Relaxed structures from a DFT study of the etch step (*Ge)SiCl3 + H2O(g) → *GeH + SiCl3(OH)(g) (H2O breaking the last Si-Ge back bond) on Ge(111), with one H on each top Ge atom

They can include metastable forms, forms that only their symmetry keeps from distorting, and reference structures, such as a clean host or a free molecule. Many lattices were held, and may come from another functional. Learned potentials proposed many of the starting structures, and made any amorphous part.

A slab (3 Cl, 54 Ge, 19 H, 1 O and 1 Si atoms), relaxed in r2SCAN+rVV10 with the first 27 atoms held:
78
Lattice="11.9997 0 0 -5.9999 10.3921 0 0 0 27.5" pbc="T T F"
H 0 0 6
H 4 0 6
H 8 0 6
H -2 3.464 6
H 2 3.464 6
H 6 3.464 6
H -4 6.928 6
H 0 6.928 6
H 4 6.928 6
Ge 0 0 7.541
Ge 4 0 7.541
Ge 8 0 7.541
Ge -2 3.464 7.541
Ge 2 3.464 7.541
Ge 6 3.464 7.541
Ge -4 6.928 7.541
Ge 0 6.928 7.541
Ge 4 6.928 7.541
Ge 0 2.309 8.358
Ge 4 2.309 8.358
Ge 8 2.309 8.358
Ge -2 5.773 8.358
Ge 2 5.773 8.358
Ge 6 5.773 8.358
Ge -4 9.237 8.358
Ge 0 9.237 8.358
Ge 4 9.237 8.358
Ge -0.001 2.305 10.794
Ge 4.001 2.308 10.794
Ge 8.002 2.305 10.794
Ge -2 5.772 10.786
Ge 2.006 5.768 10.804
Ge 5.995 5.77 10.803
Ge -4.002 9.235 10.792
Ge 0.004 9.233 10.792
Ge 4.001 9.236 10.804
Ge 6 1.149 11.603
Ge 2.004 1.15 11.602
Ge 10.002 1.151 11.625
Ge -0.001 4.616 11.602
Ge 4.002 4.61 11.645
Ge 8.003 4.616 11.602
Ge -1.998 8.082 11.594
Ge 2.003 8.078 11.629
Ge 6.001 8.079 11.629
Ge 2.011 1.144 14.038
Ge 5.997 1.144 14.04
Ge -0.002 4.615 14.039
Ge 8.007 4.615 14.039
Ge -1.997 8.094 14.027
Ge 10.003 1.148 14.072
Ge 4.004 4.58 14.106
Ge 1.986 8.085 14.082
Ge 6.021 8.085 14.083
Ge 1.974 3.44 14.842
Ge 6.035 3.438 14.843
Ge -1.997 3.463 14.837
Ge -3.97 6.918 14.835
Ge -0.022 6.918 14.834
Ge 4.004 6.916 14.831
Ge 0.018 0.009 14.851
Ge 7.993 0.008 14.853
Ge -1.995 10.389 14.851
H 0.072 0.044 16.396
H 7.949 0.039 16.398
H 1.886 3.4 16.38
H 6.14 3.394 16.38
H -1.995 3.478 16.388
H -3.916 6.925 16.381
H -0.071 6.925 16.38
H -1.991 10.37 16.396
Si 4.002 6.921 17.205
O 4.07 2.757 17.9
H 4.642 3.525 18.012
Cl 5.647 5.949 17.98
Cl 2.354 5.969 17.983
Cl 4.019 8.814 17.98
H 3.215 3.064 18.219

A slab (3 Cl, 54 Ge, 19 H, 1 O and 1 Si atoms), relaxed in r2SCAN+rVV10 with the first 27 atoms held:
78
Lattice="11.9997 0 0 -5.9999 10.3921 0 0 0 27.5" pbc="T T F"
H 0 0 6
H 4 0 6
H 8 0 6
H -2 3.464 6
H 2 3.464 6
H 6 3.464 6
H -4 6.928 6
H 0 6.928 6
H 4 6.928 6
Ge 0 0 7.541
Ge 4 0 7.541
Ge 8 0 7.541
Ge -2 3.464 7.541
Ge 2 3.464 7.541
Ge 6 3.464 7.541
Ge -4 6.928 7.541
Ge 0 6.928 7.541
Ge 4 6.928 7.541
Ge 0 2.309 8.358
Ge 4 2.309 8.358
Ge 8 2.309 8.358
Ge -2 5.773 8.358
Ge 2 5.773 8.358
Ge 6 5.773 8.358
Ge -4 9.237 8.358
Ge 0 9.237 8.358
Ge 4 9.237 8.358
Ge 0.001 2.308 10.794
Ge 3.999 2.311 10.796
Ge 8.002 2.308 10.793
Ge -1.999 5.773 10.792
Ge 2.002 5.771 10.798
Ge 5.996 5.772 10.798
Ge -4 9.235 10.794
Ge 0.003 9.234 10.791
Ge 4.001 9.235 10.796
Ge 2.001 1.151 11.611
Ge 6.002 1.151 11.603
Ge 10.002 1.152 11.612
Ge 0.001 4.617 11.61
Ge 4.001 4.616 11.632
Ge 8.001 4.618 11.606
Ge -1.996 8.082 11.607
Ge 2.002 8.08 11.616
Ge 6.003 8.08 11.62
Ge 6.004 1.136 14.044
Ge 8.013 4.622 14.048
Ge -1.991 8.081 14.049
Ge 2.001 1.151 14.053
Ge 10.003 1.151 14.056
Ge 0.002 4.615 14.051
Ge 3.99 4.616 14.083
Ge 2.003 8.076 14.058
Ge 6.005 8.077 14.065
Ge -1.995 3.46 14.841
Ge 6.014 3.451 14.806
Ge -3.986 6.927 14.84
Ge 0.005 6.921 14.847
Ge 4.004 6.929 14.85
Ge -5.995 10.387 14.847
Ge -1.998 10.387 14.841
Ge 2.007 10.385 14.845
Ge 1.99 3.453 14.857
H 0.008 0.002 16.397
H 8.004 0 16.395
H 1.964 3.44 16.402
H 6.078 3.41 16.369
H 9.997 3.464 16.392
H -3.953 6.921 16.387
H 0.007 6.917 16.397
H 3.991 6.95 16.39
H -1.984 10.384 16.392
H 4.765 3.801 17.475
O 4.054 4.199 17.999
Cl 6.147 6.266 18.623
Si 4.455 5.263 19.144
Cl 2.908 6.55 19.334
Cl 4.779 4.358 20.927

A slab (3 Cl, 54 Ge, 19 H, 1 O and 1 Si atoms), relaxed in r2SCAN+rVV10 with the first 27 atoms held:
78
Lattice="11.9997 0 0 -5.9999 10.3921 0 0 0 27.5" pbc="T T F"
H 0 0 6
H 4 0 6
H 8 0 6
H -2 3.464 6
H 2 3.464 6
H 6 3.464 6
H -4 6.928 6
H 0 6.928 6
H 4 6.928 6
Ge 0 0 7.541
Ge 4 0 7.541
Ge 8 0 7.541
Ge -2 3.464 7.541
Ge 2 3.464 7.541
Ge 6 3.464 7.541
Ge -4 6.928 7.541
Ge 0 6.928 7.541
Ge 4 6.928 7.541
Ge 0 2.309 8.358
Ge 4 2.309 8.358
Ge 8 2.309 8.358
Ge -2 5.773 8.358
Ge 2 5.773 8.358
Ge 6 5.773 8.358
Ge -4 9.237 8.358
Ge 0 9.237 8.358
Ge 4 9.237 8.358
Ge 0.001 2.309 10.793
Ge 4.001 2.313 10.794
Ge 8.001 2.306 10.793
Ge -1.999 5.773 10.785
Ge 2.007 5.775 10.802
Ge 5.996 5.773 10.801
Ge -4.004 9.237 10.792
Ge 0.004 9.236 10.791
Ge 4.001 9.237 10.802
Ge 2.004 1.154 11.602
Ge 6 1.151 11.604
Ge 10.002 1.153 11.621
Ge 0.001 4.62 11.599
Ge 4.002 4.615 11.644
Ge 8.004 4.62 11.598
Ge -1.999 8.083 11.592
Ge 2.004 8.083 11.627
Ge 6 8.08 11.631
Ge 2.009 1.149 14.038
Ge 5.998 1.148 14.04
Ge 0.001 4.619 14.035
Ge 8.009 4.622 14.032
Ge -1.999 8.098 14.025
Ge 10.001 1.153 14.066
Ge 4.005 4.584 14.106
Ge 1.984 8.088 14.08
Ge 6.015 8.087 14.085
Ge 0.012 0.014 14.848
Ge 4.003 0 14.848
Ge 1.975 3.444 14.843
Ge 6.041 3.443 14.84
Ge -1.995 3.469 14.828
Ge -3.973 6.924 14.835
Ge -0.024 6.923 14.832
Ge 3.999 6.919 14.835
Ge 7.994 0.011 14.853
H 0.06 0.047 16.394
H 7.959 0.038 16.399
H 1.885 3.41 16.382
H 6.167 3.397 16.375
H -1.991 3.486 16.378
H -3.919 6.928 16.382
H -0.074 6.934 16.378
H -1.993 10.366 16.393
Si 3.993 6.902 17.21
O 4.117 2.621 17.739
H 4.524 3.476 17.925
Cl 5.618 5.881 17.968
Cl 2.334 5.967 17.975
Cl 4.052 8.784 18.011
H 3.281 2.651 18.215

A slab (3 Cl, 54 Ge, 19 H, 1 O and 1 Si atoms), relaxed in r2SCAN+rVV10 with the first 27 atoms held:
78
Lattice="11.9997 0 0 -5.9999 10.3921 0 0 0 27.5" pbc="T T F"
H 0 0 6
H 4 0 6
H 8 0 6
H -2 3.464 6
H 2 3.464 6
H 6 3.464 6
H -4 6.928 6
H 0 6.928 6
H 4 6.928 6
Ge 0 0 7.541
Ge 4 0 7.541
Ge 8 0 7.541
Ge -2 3.464 7.541
Ge 2 3.464 7.541
Ge 6 3.464 7.541
Ge -4 6.928 7.541
Ge 0 6.928 7.541
Ge 4 6.928 7.541
Ge 0 2.309 8.358
Ge 4 2.309 8.358
Ge 8 2.309 8.358
Ge -2 5.773 8.358
Ge 2 5.773 8.358
Ge 6 5.773 8.358
Ge -4 9.237 8.358
Ge 0 9.237 8.358
Ge 4 9.237 8.358
Ge 0.006 2.306 10.792
Ge 4.001 2.315 10.803
Ge 7.993 2.304 10.793
Ge -1.997 5.766 10.778
Ge 2.005 5.778 10.802
Ge 5.996 5.775 10.801
Ge -4.003 9.237 10.796
Ge 0.005 9.243 10.797
Ge 4.001 9.234 10.8
Ge 2.007 1.152 11.622
Ge 5.993 1.157 11.637
Ge 10.002 1.155 11.599
Ge 0.003 4.617 11.595
Ge 4 4.622 11.646
Ge 8.004 4.616 11.59
Ge -1.995 8.073 11.573
Ge 2.003 8.085 11.636
Ge 5.999 8.08 11.637
Ge 10.001 1.161 14.037
Ge 0.003 4.617 14.03
Ge 8.008 4.618 14.018
Ge -1.995 8.075 13.994
Ge 2.011 1.14 14.067
Ge 5.985 1.159 14.088
Ge 3.998 4.603 14.11
Ge 1.986 8.101 14.094
Ge 6.012 8.085 14.094
Ge -0.004 0.015 14.849
Ge 8.002 0.034 14.847
Ge -1.996 3.469 14.819
Ge -3.968 6.915 14.823
Ge -0.018 6.918 14.83
Ge -1.999 10.349 14.848
Ge 1.976 3.448 14.853
Ge 6.032 3.475 14.855
Ge 3.994 6.931 14.872
H -0.011 0.052 16.397
H 8.014 0.109 16.388
H -1.998 3.471 16.369
H 1.881 3.454 16.396
H 6.157 3.547 16.394
H -3.89 6.89 16.367
H -0.063 6.903 16.378
H -2.019 10.162 16.378
O 4.251 2.059 17.275
Si 3.98 7.016 17.267
H 4.303 2.991 17.519
H 3.473 1.73 17.738
Cl 5.739 7.739 18.025
Cl 2.477 8.195 18.001
Cl 3.683 5.183 18.174

A slab (3 Cl, 54 Ge, 19 H, 1 O and 1 Si atoms), relaxed in r2SCAN+rVV10 with the first 27 atoms held:
78
Lattice="11.9997 0 0 -5.9999 10.3921 0 0 0 27.5" pbc="T T F"
H 0 0 6
H 4 0 6
H 8 0 6
H -2 3.464 6
H 2 3.464 6
H 6 3.464 6
H -4 6.928 6
H 0 6.928 6
H 4 6.928 6
Ge 0 0 7.541
Ge 4 0 7.541
Ge 8 0 7.541
Ge -2 3.464 7.541
Ge 2 3.464 7.541
Ge 6 3.464 7.541
Ge -4 6.928 7.541
Ge 0 6.928 7.541
Ge 4 6.928 7.541
Ge 0 2.309 8.358
Ge 4 2.309 8.358
Ge 8 2.309 8.358
Ge -2 5.773 8.358
Ge 2 5.773 8.358
Ge 6 5.773 8.358
Ge -4 9.237 8.358
Ge 0 9.237 8.358
Ge 4 9.237 8.358
Ge 0.001 2.311 10.793
Ge 4.002 2.313 10.792
Ge 8.005 2.309 10.793
Ge -1.996 5.775 10.787
Ge 2.006 5.774 10.803
Ge 5.998 5.772 10.803
Ge -4.002 9.238 10.79
Ge 0.007 9.237 10.789
Ge 4.004 9.239 10.802
Ge 2.004 1.155 11.599
Ge 6.003 1.153 11.598
Ge 10.005 1.155 11.625
Ge 0.001 4.621 11.608
Ge 4.002 4.615 11.642
Ge 8.008 4.621 11.602
Ge -1.996 8.086 11.59
Ge 2.007 8.083 11.625
Ge 6.003 8.08 11.628
Ge 2.011 1.152 14.035
Ge 6.003 1.152 14.034
Ge 0 4.619 14.046
Ge 8.012 4.622 14.038
Ge -1.995 8.103 14.022
Ge 10.004 1.155 14.072
Ge 4.006 4.585 14.101
Ge 1.987 8.089 14.077
Ge 6.019 8.087 14.081
Ge 0.018 0.013 14.847
Ge 4.009 0.008 14.839
Ge 7.995 0.012 14.849
Ge 1.98 3.446 14.848
Ge 6.04 3.446 14.839
Ge -1.995 3.469 14.844
Ge -3.967 6.928 14.833
Ge -0.022 6.928 14.832
Ge 4.002 6.92 14.83
H 0.066 0.042 16.393
H 7.956 0.037 16.395
H 1.911 3.399 16.387
H 6.138 3.395 16.376
H -1.994 3.481 16.394
H -3.914 6.939 16.379
H -0.075 6.948 16.378
H -1.987 10.379 16.384
Si 3.993 6.916 17.203
O 4.122 2.698 17.888
H 4.505 3.575 18.01
Cl 5.627 5.918 17.97
Cl 2.34 5.968 17.967
Cl 4.027 8.801 17.998
H 3.299 2.732 18.385
